First-principles data

RPBE//rev-vdW-DF2 gives the transfer of one I atom from adsorbed Al(N(CH3)2)I2 to the Al-terminated γ-TiAl(110) surface to leave adsorbed Al(N(CH3)2)I (remark: this method puts whole depositions too far uphill) a ΔE_rxn (species adsorbed separately) of -0.15 eV. r2SCAN+rVV10//rev-vdW-DF2 gives the reaction Al(CH3CH(CH2)CH3)(Me-amd)* → Al(Me-amd)* + CH3CH(CH2)CH3* on Al-terminated RuAl(100) (Me-amd: N,N'-dimethylacetamidinate) (remark: this method puts whole depositions too far uphill) a ΔE_rxn (species adsorbed separately) of 0.56 eV. optB88-vdW//r2SCAN+rVV10 gives the reaction OH* + iPrOH → OiPr* + H2O (iPrOH = isopropanol) on amorphous HfO2 with 6.7 OH/nm² (in-plane cell area 1.19 nm²) (remark: not checked against measurements; one patch of a glass that a learned potential made) a reaction energy from the separated reactants to the adsorbed products of -1.08 eV, a reaction energy including product desorption, relative to the separated reactants of -0.12 eV and a reaction energy for desorption of the gaseous product of 0.96 eV. r2SCAN+rVV10 gives the reaction Si-O + HF → Si-F + H-O of one molecule with one Si-O bond in amorphous Al2SiO5 (at one 1.72 Å bond picked for a low transition state, with the attacked Si bonded to 5 O, and the leaving O to 1 Si and 2 Al at angles of 98° and 132° to the bond) (remark: this method missed its lab check on reaction energies; a learned potential made the glass; the search is unsure in glasses with a metal; the molecule splits at another bond first) a reaction energy relative to the gas-phase molecule and the pristine glass (negative = exothermic) of -0.59 eV. RPBE//rev-vdW-DF2 predicts that the reaction Si3H8* → SiH3SiHSiH3* + H* on Si-terminated hexagonal MoSi2(10-11) (remark: not checked against measurements) has a ΔE_rxn (species adsorbed separately) of -0.77 eV. HSE06-D3(BJ)//r2SCAN+rVV10 predicts that the reaction Mo(MeCp)(CO)2(NO) → Mo(MeCp)(CO)(NO)* + CO (Mo(MeCp)(CO)2(NO) = dicarbonyl(methylcyclopentadienyl)(nitrosyl)molybdenum) at a full inhibitor layer of bis(dimethylamino)dimethylsilane (bound by SiMe2(NMe2)2 + H* → SiC4H12N* + C2H7N; 1.8 per nm²), less one molecule per cell, on amorphous Al2O3 with 7.2 OH/nm² (in-plane cell area 1.11 nm²) (remark: not checked against measurements; one patch of a glass that a learned potential made; the slab has a lower form) has a reaction energy from the separated reactants to the adsorbed products of -0.43 eV and a reaction energy including product desorption, relative to the separated reactants of -0.32 eV. optB88-vdW//rev-vdW-DF2 predicts that the elementary step NH3(ads) + O(ads) → NH2(ads) + OH(ads) on the Al-terminated (110) surface of Al3Ti (remark: not checked against measurements) has a ΔE_rxn (species adsorbed separately) of 0.38 eV. r2SCAN+rVV10//rev-vdW-DF2 predicts that the reaction Ni(iPr-dad)2* → Ni(CH3CH(CH2)NCHCHNCH(CH3)CH3)(iPr-dad)* + H* on Ni-terminated δ-Ni2Si(100) (axes b < a < c) (iPr-dad: 1,4-diisopropyl-1,4-diazabutadiene) (remark: this method puts whole depositions too far uphill; may include the slab's own magnetism) has a ΔE_rxn (species adsorbed separately) of -0.75 eV. HSE06-D3(BJ)//r2SCAN+rVV10 predicts that the etch step (*Si)3Si• + FNO(g) → (*Si)3SiF + NO(g) (the dangling bond taking F from FNO) on H-terminated Si(111) (one H per surface Si atom) (A_cell = 1.15 nm²) (remark: not checked against measurements; other bonds change too) has an energy of reaction for infinitely separated reactants and products of -2.98 eV, a reaction energy from separated reactants to adsorbed products of -3.46 eV and an energy required to desorb the volatile reaction product of 0.48 eV. optB88-vdW//r2SCAN+rVV10 predicts that the reaction Mo(PhEt)2 → C16H19Mo* + H* (by C-H scission, on the surface's metal atoms; Mo(PhEt)2 = bis(ethylbenzene)molybdenum) at a full inhibitor layer of trimethoxy(propyl)silane (bound by Si(nPr)(OMe)3 → SiC5H13O2* + CH3O*; 1.7 per nm²), less one molecule per cell, on clean TiN (100) facet (in-plane cell area 1.78 nm²) (remark: not checked against measurements; its electronic state is in doubt) has a reaction energy from the separated reactants to the adsorbed products of -1.35 eV. RPBE//rev-vdW-DF2 predicts that SiHF3(ads) → SiF3(ads) + H(ads) on the W(110) surface (remark: not checked against measurements) has a ΔE_rxn (species adsorbed separately) of -1.31 eV. RPBE//rev-vdW-DF2 predicts that cyclo[CH(O)CHCHCHCH]_ad → CHCHCHCHCHO_ad on the (0001) surface of Co (remark: not checked against measurements) has a ΔE_rxn (species adsorbed separately) of -0.14 eV. rev-vdW-DF2 predicts that the elementary step MoO2(NH)Cl2* → MoO2(NH)Cl* + Cl* on β-Mo2N(001) (Mo/N termination) (remark: this method puts whole depositions too far uphill; the program warned about an electronic state) has a ΔE_rxn (species adsorbed separately) of -1.21 eV. optB88-vdW//rev-vdW-DF2 gives the reaction RhCp(CO)2* → Rh(cyclo[CCHCHCHCH])(CO)2* + H* on Rh(111) precovered with 5.7 CO per nm² (slab cell with a surface area of 1.57 nm²) (remark: this method puts whole depositions too far uphill) a ΔE_rxn (species adsorbed separately) of -0.34 eV. rev-vdW-DF2//r2SCAN+rVV10 predicts that the etch step (*O)2TiF2 + H2O(g) → (*O)TiF2(OH) + *OH (H2O breaking the Ti-O back bond; once the site has reacted with 1 HF; Ti in place of the reacting Si atom; the site also has a dative bond to *OH) on α-cristobalite SiO2(101) slab terminated by 4.9 single Si–OH groups per nm² of surface (A_cell = 1.63 nm²) (remark: not checked against measurements; other bonds change too) has a relative energy of the product at the best site found (separated reactants as zero) of -0.02 eV. r2SCAN+rVV10//rev-vdW-DF2 predicts that HI_ads → H_ads + I_ads on tetragonal-phase WSi2(112), Si-terminated (remark: not checked against measurements) has a ΔE_rxn (species adsorbed separately) of -2.08 eV.